{"compound": "net deposition reaction ZrI4 (g) + 4 SiH2I2 (g) -> ZrSi2 (s) + 2 SiI2 (g) + 8 HI (g)", "method": "optB88-vdW//rev-vdW-DF2", "remark": "this method missed its lab check, putting depositions too far uphill", "electronic energy of reaction [eV]": 8.42, "Gibbs reaction energy at 200 °C, all gases at 1 bar each [eV]": 4.98, "Gibbs reaction energy at 300 °C, all gases at 1 bar each [eV]": 4.35, "Gibbs reaction energy at 400 °C, all gases at 1 bar each [eV]": 3.71}
{"compound": "amorphous In-Ga-Zn oxide (In:Ga:Zn = 2:1:3)", "system": "O atom (bonded to 1 In and 3 Zn; 2.88 Å from the defect) at interstitial H (charge -1; as a hydroxyl; nearest metals Zn at 2.5 Å, Zn at 2.6 Å, Zn at 2.6 Å, Ga at 2.7 Å and In at 2.7 Å)", "method": "r2SCAN", "remark": "not checked against measurements; a learned potential made the glass; it may ionize in a larger cell; metals trap two of the electrons, and in HSE06 such forms are almost never as stable as charge +1; without the cell's charged background, about 0.2 eV higher per unit of positive charge; with the core hole its sign may differ", "initial-state O 1s core-level binding energy shift relative to the O average in the defect-free film [eV]": 0.21, "O 1s BE shift (initial state only, same atom, defective minus pristine) [eV]": 0.04}
{"compound": "clean TiN(100) surface after addition of 1.4 Cl/nm²", "system": "recoil ejection of TiCl from the surface, kick along the outward normal to the group TiCl as a whole, which has 5 Ti-N bonds to the surface and whose Ti lies 2.35 Å below the highest atom, 0.71 nm² cell at 0 K, one trajectory after a recoil of 8.739 eV", "method": "r²SCAN molecular dynamics", "net rise of the TiCl over the first 13.2 fs [angstrom]": 0.580, "net rise of the TiCl over the first 24.17 fs [angstrom]": 1.02, "net rise of the TiCl over the first 38.94 fs [angstrom]": 1.53, "net rise of the TiCl over the first 58.43 fs [angstrom]": 2.05, "net rise of the TiCl over the first 80.88 fs [angstrom]": 2.51, "net rise of the TiCl over the first 111.76 fs [angstrom]": 3.00}
{"compound": "cleavage of adsorbed SiHCl3 to adsorbed SiCl3 plus adsorbed H on Ru/Si-terminated CsCl-type RuSi(110) precovered to 3.1 PF3 per nm²", "system": "0.97 nm² cell", "method": "r²SCAN+rVV10//rev-vdW-DF2", "remark": "the same calculation in rev-vdW-DF2 missed its lab check on clean surfaces' barriers", "activation energy (Ea) relative to the adsorbed reactant state [eV]": 0.17, "transition-state energy relative to the gas-phase reactant [eV]": -0.34}
{"compound": "In-Ga-Zn oxide (amorphous, 1:3:6 metal atomic ratio)", "system": "42 Zn atoms, defect-free, quenched sample 8", "method": "r2SCAN", "remark": "not checked against measurements; a learned potential made the glass", "standard deviation of the initial-state Zn 1s core-level shift across atoms [eV]": 0.31, "most negative Zn 1s core-level binding-energy shift from the average (initial-state approximation) [eV]": -0.53, "highest initial-state Zn 1s core-level shift (CLS) with respect to the atoms' mean binding energy [eV]": 0.83}
{"compound": "amorphous indium-gallium oxide (2:1 In:Ga)", "system": "In atom (bonded to 6 O at 2.08 to 2.36 Å) (the lower in coupling of 2 such), defect-free, quenched sample 4", "method": "HSE06 on r²SCAN geometries", "remark": "such values missed their lab check, which had only other elements; a learned potential made the glass", "C_Q(¹¹⁵In) [MHz]": -169}
{"compound": "HCl-induced splitting of GeH(SiH3)2-OH (SiGe model cluster) at its Ge–O bond under aqueous conditions", "system": "3 further explicit waters, etchant at 1 mol/L, its parts already together, associative path", "method": "ωB97M-V/C-PCM//B3LYP-D4", "remark": "this method missed its lab check", "free energy of activation ΔG_act (25 °C, max. rise from reactants or any prior minimum) [kJ mol⁻¹]": 18.7, "log10 of the reaction rate per bond in 1/s from the Eyring equation at 25 °C with the preassociated etchant complex at 1 M": 9.5}
{"compound": "initially bare Nb(110), after adsorbing 1.1 N per nm²", "system": "reaction 1/2 N2(g) → N(surface), 0.92 nm² cell", "method": "RPBE//r²SCAN+rVV10", "remark": "r2SCAN+rVV10 missed its lab check", "avg. reaction energy, zero to current coverage [eV]": -2.33}
{"compound": "a-HfO2 with 6.7 OH per nm², modified by swapping OH for F at 3.3 per nm²", "system": "recoil ejection of HfF2 from the surface, kick along the outward normal to the group HfF2 as a whole with ligands that it shared with its neighbours, which has 4 Hf-O and 1 F-Hf bonds to the surface and whose Hf lies 1.91 Å below the highest atom, 1.19 nm² cell at 0 K", "method": "r2SCAN", "remark": "not checked against measurements; a learned potential made the glass", "rigid separation energy of neutral HfF2 from the surface (no atoms relaxed) [eV]": 16.77}
{"compound": "amorphous SiO2 capped with amorphous Hf0.5Zr0.5O2", "system": "Zr atom (bonded to 5 O at 1.97 to 2.81 Å; 3.9 Å from the defect's centre; 2.3 Å into the amorphous Hf0.5Zr0.5O2 from the interface) at an O vacancy (charge -2; 5.6 Å into the amorphous Hf0.5Zr0.5O2 from the interface) in a stack", "method": "HSE06", "remark": "one small model of the interface; includes a wider rearrangement of the stack", "ground-state Zr partial charge from intrinsic atomic orbitals [e]": 1.34}
{"compound": "In-Ga-Zn oxide (amorphous, 3:1:1 metal atomic ratio)", "system": "O atom (bonded to 3 In; 3.09 Å from the defect) at an O vacancy holding one H (charge -1; as H on metal; the missing O was bonded to 2 In, 1 Ga and 1 Zn; nearest metals Zn at 2.0 Å, Ga at 2.1 Å, In at 2.3 Å, In at 2.5 Å and In at 3.2 Å)", "method": "LAK on r²SCAN geometries", "remark": "such values missed their lab check; a learned potential made the glass; it may ionize in a larger cell; metals trap two of the electrons, and in HSE06 such forms are almost never as stable as charge +1", "NQCC C_Q for ¹⁷O [MHz]": 3.23}
{"compound": "amorphous In-Zn oxide (In:Zn = 1:2)", "system": "O atom (bonded to 1 In and 3 Zn; 2.63 Å from the defect) at an O vacancy with one H 2.9 Å away (charge -1; as H on metal; the missing O was bonded to 4 Zn; the metals nearest to the vacant site are Zn at 1.5 Å, Zn at 1.6 Å, Zn at 1.8 Å, Zn at 2.3 Å and Zn at 3.2 Å)", "method": "HSE06 on r²SCAN geometries", "remark": "such values missed their lab check; a learned potential made the glass; it may ionize in a larger cell; metals trap two of the electrons, and in HSE06 such forms are almost never as stable as charge +1", "NQCC C_Q for ¹⁷O [MHz]": -4.35}
{"compound": "cubic Si", "space_group": "Fd-3m", "system": "Zr interstitial at the interstitial-type Frank partial dislocation, Burgers vector 1/3⟨111⟩, line along ⟨110⟩, fault plane (111), core structure: 5/7 ring, with every atom fourfold, one defect per 15.4 Å of line", "method": "r2SCAN", "shortest interatomic distance to Zr at the core in charge state 0 [angstrom]": 2.56, "Löwdin charge on Zr at the dislocation core in charge state 0 [e]": 0.38, "distance from the dislocation core center to the most stable site, q = 0 [angstrom]": 2.1, "Voronoi excess volume, before segregation, of its most favourable core site at charge 0 [%]": 5.1}
{"compound": "(101) surface of α-cristobalite SiO2 with 4.9 Q³ silanols/nm²", "system": "band of the symmetric Mo-Cl stretch of Cl bonded to Mo (one mode per cell) at the reacting site after the step O-MoCl4* + N2H4 → O-MoCl3(NHNH2)* + HCl (earlier: MoCl5 binds at O-H and loses Cl as HCl), 1.6 nm² cell", "method": "PBEsol", "remark": "not checked against measurements; the product may have lower forms; less sure, as it couples to atoms that were held", "IR intensity per cell from the dynamic dipole normal to the surface [km/mol]": 19}
{"compound": "free-standing (101) slab of polar orthorhombic (Pca21) Hf0.5Zr0.5O2 with 8 cation layers", "system": "polar axis c, Hf and Zr in alternate planes, with 3 HCl taken up on each face per 37 Å² cell", "method": "r²SCAN+rVV10", "remark": "not checked against measurements; it may have no barrier to the lower form; sensitive to the arrangement of H; only metastable; the k-mesh can miss a band edge", "bulk-referenced electron affinity (positive polarization face) [eV]": 4.02, "E_vac − E_CBM(bulk) at the negative polar face [eV]": 4.51}
{"compound": "Rh", "space_group": "Fm-3m", "system": "randomly placed S atoms on Rh sites, 5.8 per 100 lattice sites", "method": "PBEsol", "remark": "many defects may have changed form on relaxing", "mass per unit volume [g cm⁻³]": 12.1, "volumetric strain with respect to the ideal crystal with an equal number of sites (error bar of at least 0.5 percentage points) [%]": 0.8}